DFT results

With GGA-PBEsol, we obtain for a lone Al atom adsorbed on Rh(111) with both in-plane lattice constants expanded by 3% a nearest-neighbor Rh distance at the lowest-energy site of 2.39 angstrom, an adatom height at the lowest-energy site, relative to the outermost atom of the clean surface of 1.70 angstrom, a Bader charge at the lowest-energy site of 1.25 e, a Hirshfeld spin moment (absolute value) of the adsorbed atom at its global-minimum adsorption site of 0.00 μ_B and a ΔE_hcp-fcc of -0.150 eV.